Simulation summary

We ran DFT (LDA) on platinum monosilicide (PtSi) in P4/nmm, tetragonal (remark: without LO-TO splitting) and found that its highest-frequency Γ mode without LO–TO splitting is 395 cm⁻¹.